Computed values

| Compound | Symmetry | Method | Electrons per atom (filled shells, W 5d) | Band centre from the Fermi level (filled shells, W 5d) [eV] | Electrons per atom (filled shells, Rh 4d) | Band centre from the Fermi level (filled shells, Rh 4d) [eV] | Electrons per atom (filled shells, Pt 5d) | Band centre from the Fermi level (filled shells, Pt 5d) [eV] |
|---|---|---|---|---|---|---|---|---|
| W2RhPt2 | C2/m, No. 12 | r²SCAN | 4.9 | -3.12 | 8.2 | -3.04 | 8.8 | -4.30 |